Simulation summary

HSE06 run on magnesium monoxide, substitutional N on the O site paired with substitutional Ga on the Mg site, charge -1, spin 1/2, about C4v symmetry, nucleus: Mg with 6 O at 1.97 to 2.12 Å, 4.46 Å from the atom with the most spin (remark: this charge is never the stable one) finished: quadrupole coupling eQVzz/h of ²⁵Mg = -8.46 MHz, field-gradient asymmetry η = 0.00, net spin on the atom (in its Voronoi cell) = 0.011 electrons, net s spin on the atom (in its PAW sphere) = 0.004 electrons, net p spin on the atom (in its PAW sphere) = 0.002 electrons, net d spin on the atom (in its PAW sphere) = 0.001 electrons